Computed values

crystal; system; theory; remark; result
adsorbed MoCl4 on Mo(110) with preadsorbed O at 10.7 atoms/nm²; 1.12 nm² cell; rev-vdW-DF2; "it may split as it lands; a ligand has nearly left the adsorbed molecule; the layer has a lower arrangement that the search missed"; "net Bader charge of the adsorbate -0.66 e; work function change upon adsorption, ΔΦ 0.35 eV; upper end of the adsorbate's harmonic vibrational spectrum 363 cm⁻¹"
Ni(CH3N(CH2)CH2CH2N(CH3)CH3)(ads) on NiSi(111) terminated by a mixed Ni/Si layer; -; rev-vdW-DF2; -; "net Bader charge of the adsorbate -0.64 e; adsorbate-induced work function change, one adsorbate per 1.16 nm² -1.47 eV; upper end of the adsorbate's harmonic vibrational spectrum 3045 cm⁻¹"
bis(1-dimethylamino-2-propoxo)copper adsorbed on α-cristobalite SiO2(101) with 4.9 single silanols per nm²; coverage 0.61 per nm², intact; r2SCAN+rVV10; -; "net Bader charge of the adsorbate 0.17 e; E_vac(after adsorption) − E_vac(before adsorption) -1.28 eV; size of the Hirshfeld-partitioned spin moment on the adsorbed species 0.94 Bohr magnetons"
Br2 over Ir(111) partly covered by a (2×2) O adlayer of one-quarter monolayer in fcc threefold hollows; coverage 0.98 per nm², intact; r2SCAN+rVV10; at best metastable, as a reacted form is lower in r2SCAN+rVV10; "net Bader charge of the adsorbate -0.14 e; adsorption-induced work function change 0.25 eV"
SiMe2Cl2 adsorbed on TiN(111), with a full layer of NH in the places of the next N; coverage 1.08 per nm², intact; r2SCAN+rVV10; an idealized termination; "net Bader charge of the adsorbate -0.01 e; adsorption-induced work function change 0.62 eV"
CO on an amorphous Al2O3 film surface with [OH] = 7.2 nm⁻²; coverage 0.90 per nm², intact; r2SCAN+rVV10; "one small patch, and a learned potential made the glass; the surface is metastable, as it has a lower form"; "net Bader charge of the adsorbate -0.02 e; E_vac(after adsorption) − E_vac(before adsorption) -0.24 eV"
tricarbonyl(1,3-cyclohexadiene)ruthenium adsorbed on Ru(0001), with a full layer of H in fcc hollows; coverage 0.99 per nm², intact; r2SCAN+rVV10; -; "net Bader charge of the adsorbate -0.01 e; adsorption-induced work function change -0.12 eV"
Al(CH3CH(CH2)CH3)(ads) on IrAl(110) terminated by a mixed Al/Ir layer; -; rev-vdW-DF2; -; "net Bader charge of the adsorbate 1.22 e; adsorbate-induced work function change, one adsorbate per 1.02 nm² -0.50 eV; upper end of the adsorbate's harmonic vibrational spectrum 3001 cm⁻¹"
HfCl4* on rutile TiO2(110) chlorinated with 2.6 on-top and 2.6 bridging Cl per nm²; coverage 0.87 per nm², intact; r2SCAN+rVV10; -; "net Bader charge of the adsorbate 0.10 e; E_vac(after adsorption) − E_vac(before adsorption) 0.67 eV"
Ti(CH3NCH2)(N(CH3)2)2Cp adsorbed on Al-terminated γ-TiAl(110); -; rev-vdW-DF2; -; "net Bader charge of the adsorbate -1.18 e; adsorbate-induced work function change, one adsorbate per 1.83 nm² -0.91 eV; upper end of the adsorbate's harmonic vibrational spectrum 3169 cm⁻¹"
cyclo[C(CH2CH3)(SiCl)CHCHCHCH] adsorbed on Si-terminated NiSi2(111); -; rev-vdW-DF2; -; "net Bader charge of the adsorbate -0.97 e; adsorbate-induced work function change, one adsorbate per 1.15 nm² -0.32 eV; upper end of the adsorbate's harmonic vibrational spectrum 3097 cm⁻¹"
PF3 adsorbate on the clean (111) surface of copper; coverage 1.14 per nm², intact; r2SCAN+rVV10; -; "net Bader charge of the adsorbate -0.02 e; adsorption-induced work function change -0.09 eV"
AlH(N(CH3)3)* on Al-terminated Al3Ta(110); -; rev-vdW-DF2; -; "net Bader charge of the adsorbate -0.09 e; adsorbate-induced work function change, one adsorbate per 1.4 nm² -1.05 eV; upper end of the adsorbate's harmonic vibrational spectrum 3043 cm⁻¹"
CHNH2(ads) on β-Mo2N(001) (Mo/N-term.); -; rev-vdW-DF2; -; "net Bader charge of the adsorbate -0.65 e; adsorbate-induced work function change, one adsorbate per 1.08 nm² -0.43 eV; upper end of the adsorbate's harmonic vibrational spectrum 3334 cm⁻¹"
O2 on the wurtzite ZnO (10-10) surface, bare; coverage 0.75 per nm², intact; r2SCAN+rVV10; -; "net Bader charge of the adsorbate -0.02 e; E_vac(after adsorption) − E_vac(before adsorption) -0.13 eV; size of the Hirshfeld-partitioned spin moment on the adsorbed species 1.94 Bohr magnetons"
clean MgO(100) with adsorbed TaCl5; coverage 0.71 per nm², intact; r2SCAN+rVV10; a bond of the surface opens; "net Bader charge of the adsorbate -0.45 e; E_vac(after adsorption) − E_vac(before adsorption) 1.33 eV"
(CH3)3CNH/MoSi2(110) (tetragonal phase, Mo/Si-terminated); -; rev-vdW-DF2; -; "net Bader charge of the adsorbate -0.71 e; adsorbate-induced work function change, one adsorbate per 1.25 nm² -0.68 eV; upper end of the adsorbate's harmonic vibrational spectrum 3285 cm⁻¹"
F atom adsorbed on a clean rutile SnO2(110) slab; coverage 0.78 per nm²; r2SCAN+rVV10; the gap nearly closes, so it's sensitive to the cell and method; "net Bader charge of the adsorbate -0.72 e; E_vac(after adsorption) − E_vac(before adsorption) 0.29 eV; size of the Hirshfeld-partitioned spin moment on the adsorbed species 0.01 Bohr magnetons"
Al(C2H5)Cp adsorbed on Al/Ni-terminated NiAl(110); -; rev-vdW-DF2; -; "net Bader charge of the adsorbate 0.43 e; adsorbate-induced work function change, one adsorbate per 0.94 nm² -0.49 eV; upper end of the adsorbate's harmonic vibrational spectrum 3128 cm⁻¹"
CH3CH adsorbed on Ni-terminated δ-Ni2Si(100) (axes b < a < c); -; rev-vdW-DF2; -; "net Bader charge of the adsorbate -0.75 e; adsorbate-induced work function change, one adsorbate per 1.05 nm² -0.22 eV; upper end of the adsorbate's harmonic vibrational spectrum 2984 cm⁻¹"
Rh(CO) on Al/Rh-terminated RhAl(110); -; rev-vdW-DF2; -; "net Bader charge of the adsorbate -0.91 e; adsorbate-induced work function change, one adsorbate per 1.01 nm² 0.11 eV; upper end of the adsorbate's harmonic vibrational spectrum 1957 cm⁻¹"
CH3C(CH3)CH3 adsorbed on Ru/Si-terminated CsCl-type RuSi(110); -; rev-vdW-DF2; -; "net Bader charge of the adsorbate -0.58 e; adsorbate-induced work function change, one adsorbate per 0.97 nm² -0.38 eV; upper end of the adsorbate's harmonic vibrational spectrum 2980 cm⁻¹"
single Rh adatom on Rh(111) with Si preadsorbed at 15.9 × 10¹⁴ atoms/cm²; 1.01 nm² cell; rev-vdW-DF2; -; "net Bader charge of the adsorbate -1.08 e; work function change upon adsorption, ΔΦ -0.33 eV; upper end of the adsorbate's harmonic vibrational spectrum 206 cm⁻¹"
PH3 on an amorphous InGaZnO4 film surface with [OH] = 6.9 nm⁻²; coverage 0.86 per nm², intact; r2SCAN+rVV10; "one small patch, and a learned potential made the glass; the surface is metastable, as it has a lower form"; "net Bader charge of the adsorbate 0.10 e; E_vac(after adsorption) − E_vac(before adsorption) -0.31 eV"